{"formula": "amorphous Ga-Zn-O with Ga:Zn = 1:1", "case": "Ga atom (neighbours O at 1.81, 1.85 and 1.86 Å; H at 1.80 Å; nearest metal Zn at 2.86 Å; 1.65 Å from the defect) at an O vacancy holding one H (charge 0; as H on metal; the missing O was bonded to 2 Ga and 1 Zn; nearest metals Ga at 1.7 Å, Ga at 1.9 Å, Zn at 2.3 Å, Zn at 3.0 Å and Zn at 3.3 Å)", "xc": "DFT-r2SCAN", "remark": "a learned potential made the glass; it may ionize in a larger cell; this form is never the stable one in HSE06", "s contribution to the local spin moment in the PAW sphere [electrons]": 0.045, "p-electron spin moment of the atom within its PAW sphere [electrons]": 0.049, "spin-up minus spin-down d occupation in the atom's PAW sphere [electrons]": 0.011}
{"formula": "amorphous Ga-Zn-O with Ga:Zn = 5:1", "case": "Ga atom (neighbours O at 1.84, 1.84 and 1.86 Å; nearest metal Ga at 2.70 Å; 1.93 Å from the defect) with the most spin in its sphere at an O vacancy holding one H (charge 0; as H on metal; the missing O was bonded to 3 Ga and 1 Zn; nearest metals Ga at 1.6 Å, Ga at 1.9 Å, Ga at 2.0 Å, Zn at 2.6 Å and Ga at 3.5 Å)", "xc": "DFT-r2SCAN", "remark": "a learned potential made the glass; this form is never the stable one in HSE06", "s contribution to the local spin moment in the PAW sphere [electrons]": 0.105, "p-electron spin moment of the atom within its PAW sphere [electrons]": 0.113, "spin-up minus spin-down d occupation in the atom's PAW sphere [electrons]": 0.014}
{"formula": "amorphous Ga-Zn oxide (Ga:Zn = 1:5)", "case": "Zn atom (neighbours O at 1.94, 2.03, 2.05 and 2.18 Å; nearest metal Zn at 2.94 Å; 5.17 Å from the defect) at an O vacancy holding one H (charge 0; as H on metal; the missing O was bonded to 2 Ga and 1 Zn; nearest metals Ga at 1.8 Å, Ga at 1.8 Å, Zn at 1.9 Å, Zn at 3.3 Å and Zn at 3.4 Å)", "xc": "HSE06 on r2SCAN geometries", "remark": "a learned potential made the glass; it may ionize in a larger cell; this form is never the stable one in HSE06", "s contribution to the local spin moment in the PAW sphere [electrons]": 0.002, "p-electron spin moment of the atom within its PAW sphere [electrons]": 0.002, "spin-up minus spin-down d occupation in the atom's PAW sphere [electrons]": 0.002}